First-principles data

Co2Si (space group Fm-3m) (+2% biaxial strain in the (001) plane) was studied in DFT-LDA (remark: without LO-TO splitting), where its maximum zone-center phonon frequency (no LO-TO splitting) equals 435 cm-1.
Within r²SCAN+rVV10, TiZrSnSe6 (space group R3) (on the lattice of HfZrSnSe6) (remark: without LO-TO splitting) is found to have a maximum zone-center phonon frequency (no LO-TO splitting) of 255 cm-1.
Within EAM (force field), MoPt2Au2 (space group P-3m1) (+2% uniaxial strain along [1-100], other dimensions held) (remark: without LO-TO splitting) is found to have a maximum zone-center phonon frequency (no LO-TO splitting) of 184 cm-1.
NaRbK2OI2 (space group I4mm) was studied in DFT-LDA (remark: without LO-TO splitting), where its maximum zone-center phonon frequency (no LO-TO splitting) equals 358 cm-1.
MgSnZn2O4 (space group Pmm2) was studied in r²SCAN+rVV10 (remark: without LO-TO splitting), where its maximum zone-center phonon frequency (no LO-TO splitting) equals 601 cm-1.
CoSi2 (space group I4/mcm) was studied in HSE06 hybrid DFT (remark: without LO-TO splitting), where its maximum zone-center phonon frequency (no LO-TO splitting) equals 444 cm-1.
Within PET-MAD-S 1.6 (machine-learned potential), TiPt4Al (space group Cmmm) (+3% biaxial strain in the (001) plane) (remark: without LO-TO splitting) is found to have a maximum zone-center phonon frequency (no LO-TO splitting) of 364 cm-1.
GaCl2I (space group C2/m) (at 4.5 GPa) was studied in optPBE-vdW (remark: without LO-TO splitting), where its maximum zone-center phonon frequency (no LO-TO splitting) equals 401 cm-1.
Within r2SCAN meta-GGA, Nb5Mo (space group Cmmm) (-2.4% uniaxial strain along [010]) (remark: without LO-TO splitting) is found to have a maximum zone-center phonon frequency (no LO-TO splitting) of 233 cm-1.
Within DFT-LDA, Rb3AgI2 (space group Immm) (remark: without LO-TO splitting) is found to have a maximum zone-center phonon frequency (no LO-TO splitting) of 94 cm-1.
In2S (space group Cmcm) (-4.5% biaxial strain in the (001) plane, other dimensions held) was studied in PET-OMat-S (machine-learned potential) (remark: without LO-TO splitting), where its maximum zone-center phonon frequency (no LO-TO splitting) equals 194 cm-1.
Within r2SCAN meta-GGA, Mg2Zn3Se4Te (space group Imm2) (at 2 GPa) (remark: without LO-TO splitting) is found to have a maximum zone-center phonon frequency (no LO-TO splitting) of 345 cm-1.
Within r²SCAN+D3(BJ)-ATM, KCuSe (space group Cmcm) (on the lattice of KCuS) (remark: without LO-TO splitting) is found to have a maximum zone-center phonon frequency (no LO-TO splitting) of 341 cm-1.
Within DFT (PBEsol), Ba4Hf3TiO12 (space group Amm2) (remark: without LO-TO splitting) is found to have a maximum zone-center phonon frequency (no LO-TO splitting) of 729 cm-1.
Ga2GeSe (space group I-42d) (at 4 GPa) was studied in HSE06 hybrid DFT (remark: without LO-TO splitting), where its maximum zone-center phonon frequency (no LO-TO splitting) equals 316 cm-1.
Within DFT (PBEsol), RbCsIn2Se4 (space group P-6m2) (remark: without LO-TO splitting) is found to have a maximum zone-center phonon frequency (no LO-TO splitting) of 203 cm-1.
CsBaBr3 (space group I4/mcm) was studied in HISS (remark: without LO-TO splitting), where its maximum zone-center phonon frequency (no LO-TO splitting) equals 145 cm-1.
InCu2Sn4 (space group R-3m) (-2% biaxial strain in the (11-20) plane) was studied in DFT (PBEsol) (remark: without LO-TO splitting), where its maximum zone-center phonon frequency (no LO-TO splitting) equals 169 cm-1.
MgCd2HgS4 (space group I-42m) (+1% biaxial strain in the (001) plane) was studied in r2SCAN meta-GGA (remark: without LO-TO splitting), where its maximum zone-center phonon frequency (no LO-TO splitting) equals 338 cm-1.
Within PET-OMat-S (machine-learned potential), V4CP2N (space group P-3m1) (remark: without LO-TO splitting) is found to have a maximum zone-center phonon frequency (no LO-TO splitting) of 651 cm-1.
Fr4Na4Te3Se (space group I4mm) (+3% uniaxial strain along [110]) was studied in HISS (remark: without LO-TO splitting), where its maximum zone-center phonon frequency (no LO-TO splitting) equals 183 cm-1.
InGa3P4 (space group Amm2) was studied in r2SCAN meta-GGA (remark: without LO-TO splitting), where its maximum zone-center phonon frequency (no LO-TO splitting) equals 371 cm-1.
Within SevenNet-l3i5 (machine-learned potential), Mg3HgS4 (space group Cmmm) (+3.6% shear strain between [100] and [010]) (remark: without LO-TO splitting) is found to have a maximum zone-center phonon frequency (no LO-TO splitting) of 274 cm-1.
Al6MoWCo4 (space group I4/mmm) (on the lattice of Ti6MoWCo4) was studied in PET-OMat-S (machine-learned potential) (remark: without LO-TO splitting), where its maximum zone-center phonon frequency (no LO-TO splitting) equals 374 cm-1.